DFT results

1. YGe2NbO8 in I-4m2: r2SCAN cell parameter a 6.779 angstrom, c-axis lattice parameter 6.230 angstrom